Calculated properties

Task: estimate the r²SCAN+rVV10 result for Cs2Hg6S7 (P42nm).
Answer: principal EFG component Vzz at the Cs site 3.33 ×10²¹ V/m², EFG asymmetry (Cs) 0.01, Cs quadrupolar coupling constant CQ (absolute value) 0.276 MHz and maximum cesium nuclear quadrupole resonance (NQR) frequency 0.059 MHz

Q: What does DFT-r2SCAN give for La2ScPd3Al4 (P-4m2)?
A: The principal EFG component Vzz at the La site is 9.59 ×10²¹ V/m², the EFG asymmetry (La) is 0.91, the La quadrupolar coupling constant CQ (absolute value) is 47.8 MHz, the maximum lanthanum nuclear quadrupole resonance (NQR) frequency is 9.32 MHz, the principal EFG component Vzz at the Sc site is -0.80 ×10²¹ V/m² and the EFG asymmetry (Sc) is 0.00.

Task: estimate the DFT-r2SCAN result for Gd2CuO4 (Cmce).
Answer: principal EFG component Vzz at the Gd site -6.53 ×10²¹ V/m², EFG asymmetry (Gd) 0.84, Gd quadrupolar coupling constant CQ (absolute value) 201 MHz, maximum gadolinium nuclear quadrupole resonance (NQR) frequency 111 MHz, principal EFG component Vzz at the Cu site -2.91 ×10²¹ V/m² and EFG asymmetry (Cu) 0.06

Q: What does DFT-r2SCAN give for Zr6AlP2 (P-62m)?
A: The principal EFG component Vzz at the Al site is -1.40 ×10²¹ V/m², the EFG asymmetry (Al) is 0.00, the Al quadrupolar coupling constant CQ (absolute value) is 4.98 MHz, the maximum aluminum nuclear quadrupole resonance (NQR) frequency is 1.49 MHz, the principal EFG component Vzz at the P site is 1.51 ×10²¹ V/m² and the EFG asymmetry (P) is 0.00.

Q: What does DFT-r2SCAN give for Ag₂Au₄Ga (C2/m)?
A: The principal EFG component Vzz at the Ag site is -3.73 ×10²¹ V/m², the EFG asymmetry (Ag) is 0.27, the principal EFG component Vzz at the Ga site is -6.40 ×10²¹ V/m², the EFG asymmetry (Ga) is 0.34, the Ga quadrupolar coupling constant CQ (absolute value) is 26.4 MHz and the maximum gallium nuclear quadrupole resonance (NQR) frequency is 13.5 MHz.

Q: What does DFT-r2SCAN give for CaY2InO (P4/mmm)?
A: The principal EFG component Vzz at the In site is 0.03 ×10²¹ V/m², the principal EFG component Vzz at the O site is -0.30 ×10²¹ V/m², the EFG asymmetry (O) is 0.00, the O quadrupolar coupling constant CQ (absolute value) is 0.185 MHz and the maximum oxygen nuclear quadrupole resonance (NQR) frequency is 0.055 MHz.

Task: estimate the r²SCAN+rVV10 result for RbNaZn2Sb2 (P-3m1).
Answer: principal EFG component Vzz at the Sb site -11.5 ×10²¹ V/m², EFG asymmetry (Sb) 0.00, Sb quadrupolar coupling constant CQ (absolute value) 151 MHz and maximum antimony nuclear quadrupole resonance (NQR) frequency 45.4 MHz

Task: estimate the r²SCAN+rVV10 result for TiSnF₆ (P2/c).
Answer: principal EFG component Vzz at the Ti site 4.55 ×10²¹ V/m², EFG asymmetry (Ti) 0.06, Ti quadrupolar coupling constant CQ (absolute value) 27.2 MHz, maximum titanium nuclear quadrupole resonance (NQR) frequency 5.83 MHz, principal EFG component Vzz at the Sn site -15.9 ×10²¹ V/m² and EFG asymmetry (Sn) 0.45

Q: What does r²SCAN+rVV10 give for Sc₂BiTe (Pbcm)?
A: The principal EFG component Vzz at the Bi site is 2.43 ×10²¹ V/m², the EFG asymmetry (Bi) is 0.65, the Bi quadrupolar coupling constant CQ (absolute value) is 24.8 MHz, the maximum bismuth nuclear quadrupole resonance (NQR) frequency is 3.99 MHz, the principal EFG component Vzz at the Te site is 1.71 ×10²¹ V/m² and the EFG asymmetry (Te) is 0.84.

Task: estimate the r²SCAN+rVV10 result for PdTeCl₂ (P1̄).
Answer: principal EFG component Vzz at the Te site 58.5 ×10²¹ V/m² and EFG asymmetry (Te) 0.26

Task: estimate the r²SCAN+rVV10 result for Ba₄OS₃ (Pmm2).
Answer: principal EFG component Vzz at the O site -1.11 ×10²¹ V/m², EFG asymmetry (O) 0.50, O quadrupolar coupling constant CQ (absolute value) 0.684 MHz and maximum oxygen nuclear quadrupole resonance (NQR) frequency 0.197 MHz

Task: estimate the DFT-r2SCAN result for Zr₆CN₂ (P3̄1m).
Answer: principal EFG component Vzz at the Zr site -2.60 ×10²¹ V/m², EFG asymmetry (Zr) 0.10, Zr quadrupolar coupling constant CQ (absolute value) 11.1 MHz, maximum zirconium nuclear quadrupole resonance (NQR) frequency 3.31 MHz, principal EFG component Vzz at the C site 0.04 ×10²¹ V/m² and principal EFG component Vzz at the N site -0.14 ×10²¹ V/m²

Task: estimate the r²SCAN+U result for CoTiTeO6 (P-31c).
Answer: principal EFG component Vzz at the Co site 8.34 ×10²¹ V/m², EFG asymmetry (Co) 0.00, Co quadrupolar coupling constant CQ (absolute value) 84.7 MHz, maximum cobalt nuclear quadrupole resonance (NQR) frequency 18.1 MHz, principal EFG component Vzz at the Ti site 3.09 ×10²¹ V/m² and EFG asymmetry (Ti) 0.00

Q: What does DFT-r2SCAN give for Sc₂RuC₂ (P4/mbm)?
A: The principal EFG component Vzz at the Sc site is -1.40 ×10²¹ V/m², the EFG asymmetry (Sc) is 0.26, the Sc quadrupolar coupling constant CQ (absolute value) is 7.45 MHz, the maximum scandium nuclear quadrupole resonance (NQR) frequency is 1.59 MHz, the principal EFG component Vzz at the C site is -1.57 ×10²¹ V/m² and the EFG asymmetry (C) is 0.81.

Task: estimate the DFT-r2SCAN result for Sr₂Pt (Pnnm).
Answer: principal EFG component Vzz at the Sr site 5.19 ×10²¹ V/m², EFG asymmetry (Sr) 0.63, Sr quadrupolar coupling constant CQ (absolute value) 38.3 MHz and maximum strontium nuclear quadrupole resonance (NQR) frequency 6.17 MHz

Q: What does r²SCAN+U+rVV10 give for Cd2VCl6 (R-3)?
A: The principal EFG component Vzz at the Cd site is 2.92 ×10²¹ V/m², the EFG asymmetry (Cd) is 0.00, the principal EFG component Vzz at the V site is -0.198 ×10²¹ V/m², the EFG asymmetry (V) is 0.01, the V quadrupolar coupling constant CQ (absolute value) is 0.249 MHz and the maximum vanadium nuclear quadrupole resonance (NQR) frequency is 0.053 MHz.

Task: estimate the DFT-r2SCAN result for Mg2TiPd3 (P4/mmm).
Answer: principal EFG component Vzz at the Mg site -0.45 ×10²¹ V/m², EFG asymmetry (Mg) 0.00, Mg quadrupolar coupling constant CQ (absolute value) 2.14 MHz, maximum magnesium nuclear quadrupole resonance (NQR) frequency 0.643 MHz, principal EFG component Vzz at the Ti site 0.31 ×10²¹ V/m² and EFG asymmetry (Ti) 0.00

Q: What does DFT-r2SCAN give for LiMg₃Rh₂ (P3̄m1)?
A: The principal EFG component Vzz at the Li site is 0.01 ×10²¹ V/m².

Q: What does DFT-r2SCAN give for Ba₂PtAuZn₆ (Fm3̄m)?
A: The principal EFG component Vzz at the Ba site is 0.00 ×10²¹ V/m², the principal EFG component Vzz at the Pt site is 0.00 ×10²¹ V/m², the principal EFG component Vzz at the Au site is 0.00 ×10²¹ V/m², the principal EFG component Vzz at the Zn site is -13.9 ×10²¹ V/m², the EFG asymmetry (Zn) is 0.00 and the Zn quadrupolar coupling constant CQ (absolute value) is 41.0 MHz.

Task: estimate the DFT-r2SCAN result for Hf₂ZnP (P2₁/m).
Answer: principal EFG component Vzz at the Zn site -4.94 ×10²¹ V/m², EFG asymmetry (Zn) 0.83, Zn quadrupolar coupling constant CQ (absolute value) 14.6 MHz, maximum zinc nuclear quadrupole resonance (NQR) frequency 3.97 MHz, principal EFG component Vzz at the P site 2.30 ×10²¹ V/m² and EFG asymmetry (P) 0.36

Q: What does r²SCAN+rVV10 give for C₁₉H₂₀O (Cmc2₁)?
A: The principal EFG component Vzz at the O site is -17.8 ×10²¹ V/m², the EFG asymmetry (O) is 0.37, the O quadrupolar coupling constant CQ (absolute value) is 11.0 MHz and the maximum oxygen nuclear quadrupole resonance (NQR) frequency is 3.23 MHz.

Q: What does DFT-r2SCAN give for La₄CO₃ (P2/c)?
A: The principal EFG component Vzz at the C site is -0.03 ×10²¹ V/m².

Q: What does r²SCAN+rVV10 give for KNdGeS4 (P21)?
A: The principal EFG component Vzz at the K site is 0.83 ×10²¹ V/m², the EFG asymmetry (K) is 0.23, the K quadrupolar coupling constant CQ (absolute value) is 1.21 MHz, the maximum potassium nuclear quadrupole resonance (NQR) frequency is 0.610 MHz, the principal EFG component Vzz at the Ge site is -3.03 ×10²¹ V/m² and the EFG asymmetry (Ge) is 0.56.

Task: estimate the DFT-r2SCAN result for Ag₅Ga₂Sn (Immm).
Answer: principal EFG component Vzz at the Ga site 5.08 ×10²¹ V/m², EFG asymmetry (Ga) 0.97, Ga quadrupolar coupling constant CQ (absolute value) 21.0 MHz, maximum gallium nuclear quadrupole resonance (NQR) frequency 12.0 MHz, principal EFG component Vzz at the Sn site 1.10 ×10²¹ V/m² and EFG asymmetry (Sn) 0.60